DFT results

Calculations on melt-quenched amorphous Si0.83Zr0.17O1.556N0.296 with r2SCAN+rVV10 (remark: a learned potential made the glass) yield an electronic dielectric constant of 2.76 and a static dielectric constant of 6.25.

With r2SCAN+rVV10, we obtain for melt-quenched amorphous 66.7TiO2–24GeO2–9.3Nb2O5 (mol%) (remark: a learned potential made the glass) an electronic dielectric constant of 4.70 and a static dielectric constant of 19.8.

With r2SCAN+rVV10, we obtain for amorphous Al53Hf36Si11 oxide (remark: a learned potential made the glass) an electronic dielectric constant of 3.33 and a static dielectric constant of 11.4.

Calculations on amorphous Al60Sr40 oxide with r2SCAN+rVV10 (remark: a learned potential made the glass) yield an electronic dielectric constant of 2.83 and a static dielectric constant of 10.4.

Calculations on melt-quenched amorphous 49.1Ta2O5–26.3Nb2O5–24.6GeO2 (mol%) with r2SCAN+rVV10 (remark: a learned potential made the glass) yield an electronic dielectric constant of 4.25 and a static dielectric constant of 19.8.

With r2SCAN+rVV10, we obtain for melt-quenched amorphous 86.4ZrO2–13.6Ta2O5 (mol%) (remark: a learned potential made the glass) an electronic dielectric constant of 4.65 and a static dielectric constant of 21.9.

Calculations on melt-quenched amorphous 55SiO2–45GeO2 (mol%) with r2SCAN+rVV10 (remark: a learned potential made the glass; the cells have voids) yield an electronic dielectric constant of 2.32 and a static dielectric constant of 4.37.

Calculations on melt-quenched amorphous Al0.7Si0.14Hf0.09La0.07O1.256N0.239 with r2SCAN+rVV10 (remark: a learned potential made the glass) yield an electronic dielectric constant of 3.25 and a static dielectric constant of 10.3.